Calculated properties

Within PBEsol, Cd4S3Te in P-4m2, tetragonal is found to have a volume per atom of 27 Å^3/atom.
Within AM05, Sn3Ge2 in Imm2 (at 0.5 GPa) is found to have a calculated VBM–CBM gap of 0.0 eV.
Within MACE-MPA-0 (machine-learned potential), CuBO2 in I-42d, tetragonal (remark: without LO-TO splitting) is found to have a highest Γ-point phonon frequency of 892 cm-1.
Ta2WMo in P4mm was studied in HSE06, where its E_form equals -0.1 eV per atom.
A15 V3Au was studied in r2SCAN+SOC (remark: doubtful: the average over energy may be far from the value at the Fermi level itself, and can even change the other way), where its average DOS within approximately ±0.2 eV of the Fermi level equals 1.621 states/eV per atom.
Within PET-OMat-S (machine-learned potential), rhombohedral BaBiO3 (-0.8% uniaxial strain along [0001]) is found to have an E(ε) − E(0) of 0.399 meV atom⁻¹ and a uniaxial stress (+ tensile, − compressive) of -0.893 GPa.
Within rVV10, SiSeS in P2/m, monoclinic is found to have an E_form of -0.4 eV per atom.
CdHg3Te3Se in Cm was studied in HISS, where its hole effective mass m_h* harmonically averaged over directions equals 0.106 m_e and its enthalpy of mixing ΔH_mix from the I-42m end members CdHg3Se4 and CdHg3Te4 equals 7.349 meV atom⁻¹.
Within HISS+SOC, K2YBiS4 in P2/m, monoclinic is found to have a volume per atom of 26 Å^3/atom.
Within r²SCAN, Eu2Au4ZnGaIn2 in C222, orthorhombic is found to have a longitudinal acoustic velocity (polycrystalline average) of 2.911 km s⁻¹, a v_t (polycrystal) of 1.057 km s⁻¹ and a θ_D^el of 126.5 K.
WRuNi2 in I4/mmm was studied in WC, where its average DOS within approximately ±0.2 eV of the Fermi level equals 1.085 states/eV per atom and its energy difference ΔE with respect to the I-4m2 phase equals 29.45 meV atom⁻¹.
Within optB86b-vdW, MgZn5S2Se4 in Cm, monoclinic (-1.5% uniaxial strain along [001], other dimensions held) is found to have a calculated VBM–CBM gap of 1.6 eV.